Calculated properties

Crystal, System, Theory, Remark, Fermi-level-referenced Al 2p binding energy (calibrated with one measured line) [eV]
amorphous Al2O3 between TaN(001) electrodes, mean line of the regular Al atoms 3 to 5.5 Å from the metal in the amorphous Al2O3 in a stack, PBEsol ΔSCF on r2SCAN geometries, "one small model of the interface; the stack has a lower, rebuilt form; the oxide's binding energies are probably too high", 75.96